First-principles data

At the r²SCAN+rVV10 level, Mn3Sb2S6 (Cmc21, No. 36) shows a shear modulus G of 21 GPa and a Young's modulus of 53 GPa.
According to r²SCAN+U, gadolinium titanium molybdenum oxide (GdTiMoO6) (P21/c, No. 14) has a bulk modulus B of 176 GPa.
According to HSE06, Tl3Ge3S2 (P-3m1) has a computed minimum direct band gap of 0.47 eV.
At the ensemble Monte Carlo (on r²SCAN's valleys corrected by HSE06) level, magnesium cadmium telluride (MgCdTe2) (P-4m2, No. 115) (bands: hse06, direction: fastest, kelvin: 300, field: 100, length: 50) shows a maximum of the electron velocity–field curve of 1.44 10⁷ cm/s, a field required for 90% of maximum electron velocity of 23 kV/cm, a threshold field E_th for peak electron velocity of 31 kV/cm, a drop in electron drift velocity from its peak to its value at twice the peak field of 24 %, a drift velocity of electrons in an electric field of 100 kV/cm of 0.86 10⁷ cm/s and an electron ⟨E⟩ at 100 kV/cm of 0.781 eV.
According to r2SCAN, LiAl (lithium aluminide) (Pmma, No. 51) (spin-orbit: if heavy) has an Allen–Dynes logarithmic average frequency of 25.4 meV and an electron–phonon coupling constant times mean square phonon energy (r2SCAN, including any spin–orbit correction) of 242 meV².
According to PBEsol, the (10-10) surface plane of Y4AsSe3 (P63/mmc, No. 194) has an electron work function of 3.38 eV.
According to HSE06, K2CaSiS4 (Pc) has a mean atomic volume of 27.1 Å³/atom.
At the r2SCAN level, Os8Al4Ge3Si6 (C2/c, No. 15) shows a shear modulus G of 120 GPa and a Young's modulus of 304 GPa.